When ordered Zr0.5Ti0.5W6 (Cmmm, no. 65) is calculated with EAM (force field), the bulk modulus is 264 GPa.
When RuGe (ruthenium germanide) (Pm-3m, no. 221) is calculated with r2SCAN, the bulk modulus is 232 GPa.